Calculated properties

Formula, Space group, Method, E_form [eV/atom], experiment
NiCo2FeSe8, P-1, r²SCAN+rVV10, -0.3, -
CuSiO2F2, Cmcm, r²SCAN+rVV10, -2.4, -
HfZrOs2, Fm-3m, r2SCAN, -0.7, -
K2ReI6, P2_1/c, r2SCAN, -0.8, -
NaP2N3F2, R3, HSE06, -1.3, -
SrMg4PbSb2, R-3m, r2SCAN, -0.7, -
LuHfBO5, C2/c, PBE, -3.0, -
BaPb2(PF6)F5, Cmmm, r²SCAN+rVV10, -3.1, -
PtSbAs, P2_13, PBE, -0.5, -
MoB2O6, P1, r2SCAN, -2.3, -
wurtzite-stannite Cu2ZnSiS4, -, r²SCANh, -0.7, -
LiTaOsAl, F-43m, PBE, -0.4, -
LiNi2Al, Fm-3m, r2SCAN, -0.4, -
Eu6Sn2CF, Fm-3m, r2SCAN, -1.1, -
Mg2NiMn3O8, C2/m, r2SCAN, -2.2, -
HoCoIn5, P4/mmm, PBE, -0.2, -
RhSbSe, Pmn2_1, r²SCAN+D4, -0.6, -
BaN2, Pa-3, PBE, -0.3, BaN2 (C2/c): formation enthalpy = -41 kcal/mol (298 K)
CsThPS, Pnma, r2SCAN, -1.6, -
Ca3Y2Te6, R-3m, r2SCAN, -1.8, -
SnBr2, Pnma, r²SCAN+rVV10, -0.8, formation enthalpy = -61 kcal/mol
defect chalcopyrite CdGa2Se4, -, PBE, -0.6, -
ReCoBe4, F-43m, r2SCAN, -0.2, -
ZnVSiO4, Imma, r²SCAN+U, -2.4, -
Ta3GeC, Pnma, r2SCAN, -0.4, -
Ba3Sb, I4/mmm, r2SCAN, -0.8, -
CsNbMo2S6, Pmm2, r²SCAN+rVV10, -1.2, -
TiFe2BeP, P4/nmm, r²SCAN+rVV10, -0.6, -
RaVHO2, Cmcm, r²SCAN+U+rVV10, -2.1, -
Cd3ZnTe2Se2, Pc, r2SCAN, -0.7, -
Zr4I5Br3, Cm, HSEsol, -1.2, -
Rb2AgInBr6, R-3, r²SCAN+rVV10, -1.3, -